The neutral Zn_Cd defect in cadmium zinc telluride CdZnTe2 (P3m1, no. 156) (36-atom cell, from the pure elements) was studied in HSE06 hybrid DFT, where its energy of formation equals -0.08 eV.